DFT results

With MS0, we obtain for SrSnSSe (P4/mmm) a mean atomic volume of 27.9 Å3/atom. With DFT (PBEsol), we obtain for Sr4MgZnAl2In4 (P1) a ΔH<sub>f</sub> of -0.37 eV atom⁻¹.